PBEsol predicts that neutral Al on the As site in In₄AlP₃As₂ (Imm2) (supercell size: 30 atoms, reference: pure elements) (remark: doubtful: it relaxed to a cell whose proportions differ from the given one's by over 8%) has an energy of formation of 2.81 eV.
RS-DDH predicts that N on the O site (site 1 of 6) in La₃LuO₆ (Pm) (1 in every 18 substituted) has a calculated maximum gap around the Fermi energy of 2.880 eV, a calculated HOMO-LUMO gap of 2.880 eV, a net magnetic moment of the simulation cell (spin only) of 1 μ_B and a largest on-site spin moment of 0.733 μ_B.
r²SCAN gives Cs₂InBr₅ (P4/mmm) an elastic stiffness constant C44 of 4.21 GPa, a Hill-averaged Poisson ratio of 0.286, a polycrystalline longitudinal elastic wave velocity vl of 2.150 km s⁻¹, a speed of sound (shear waves, polycrystal) of 1.177 km s⁻¹ and a θD from elastic constants of 112.8 K.
HSE12 predicts that BeHg₃S₄ (P4̄3m) has a hole effective mass mh* harmonically averaged over directions of 0.859 m0.
MACE-MPA-0+D3(BJ) (machine-learned potential) predicts that Hf₂SeTe₃ (P3̄m1) has a ΔHf of -0.95 eV atom⁻¹.
PBEsol gives HfTiSi (Pnma) a density of states N(E) averaged over approximately EF ± 0.4 eV of 0.948 states/eV per atom, a shear modulus (VRH average) of 74.12 GPa, a Young's modulus (Voigt–Reuss–Hill average) of 190.8 GPa, a Hill-averaged Poisson ratio of 0.287, a polycrystalline longitudinal elastic wave velocity vl of 5.446 km s⁻¹ and a speed of sound (shear waves, polycrystal) of 2.975 km s⁻¹.
PET-MAD-S 1.6 (machine-learned potential) gives the (101̄0) face of Hf₄CN₃ (P3̄m1) (13.6 Å thick film) a surface energy per unit area of 2.63 J/m2.
PBEsol+DMFT predicts that Sr₄Rh₂Au₂CN (I4/mmm) has a largest lasting magnetic moment of any d shell in the paramagnetic regime of 0.000 μ_B, a largest instantaneous d-shell magnetic moment of 1.126 μ_B and a quasiparticle mass enhancement factor m*/mb of 1.018.
r²SCAN gives In on the Ru site in RuAl₂ (Fddd) (1 in every 8 substituted) an energy of substitution of 5.23 eV.
HSE06 gives La₃SO₃ (R3̄) a calculated maximum gap around the Fermi energy of 3.063 eV and a calculated HOMO-LUMO gap of 0.930 eV.
HSE06 predicts that the (100) face of HfZr₂Ga₂ (P4/mbm) (10.8 Å thick film) has a workfunction of 3.81 eV.
r2SCAN+D4 gives S on the Se site (site 2 of 4) in InGaSe₂ (P6̄m2) (1 in every 24 substituted) an energy of substitution of -0.15 eV.
SCAN+rVV10 gives La2RuPt3As4 (P-4m2) a density of states N(E) averaged over approximately EF ± 0.4 eV of 0.466 states/eV per atom.
TM predicts that As on the N site (site 1 of 3) in In₂NP (P3m1) (1 in every 9 substituted) (remark: doubtful: it includes the strain energy of another functional's geometry) has an energy of substitution of -0.82 eV.
OFR2 gives W on the Sb site in Y₈Sb₃Te₄S (R3̄m) (1 in every 6 substituted) a density of states N(E) averaged over approximately EF ± 0.4 eV of 0.490 states/eV per atom.
HSEsol gives a neutral O vacancy (next to 2 Sb) in Ba3YSb2O9 (P-3m1) (30-atom cell) a density of states N(E) averaged over approximately EF ± 0.4 eV of 0.055 states/eV per atom.